Calculations on the (100) facet of RuGeS [Pmn2$_1$, No. 31] (4.5 Å thick layer) with DFT-PBE yield a surface energy of 1.35 J/m². Calculations on the (101) facet of LaRu$_2$P$_2$ [I4/mmm, No. 139] (3.8 Å thick layer) with PW91 yield a surface energy of 1.49 J/m². Calculations on the (0001) facet of FeRu$_3$ [P6$_3$/mmc, No. 194] (8.3 Å thick layer) with PET-OMat-S (machine-learned potential) yield a surface energy of 2.36 J/m². With DFT-PBEsol, we obtain for the (11-20) surface of Y2ScInN4 [R-3m] (8.3 Å film) (remark: doubtful: it includes the strain energy of another functional's geometry) a surface energy of 2.37 J/m². Calculations on the (11-20) facet of CdS [P6$_3$/mmc, No. 194] (7.6 Å thick layer) with PET-OMAD-S (machine-learned potential) yield a surface energy of 0.31 J/m². Calculations on the (11-20) surface of layered LiCoO2 (4.2 Å film) with RPBE yield a surface energy of 1.89 J/m². Calculations on the (11-20) facet of RuCo [R-3m, No. 166] (3.9 Å thick layer) with SevenNet-0 (machine-learned potential) (remark: not the ground state) yield a surface energy of 2.84 J/m². Calculations on the (100) facet of YAl$_3$N$_4$ [C2/m, No. 12] (14.8 Å thick layer) with DFT-PBEsol (remark: doubtful: it includes the strain energy of another functional's geometry) yield a surface energy of 2.18 J/m².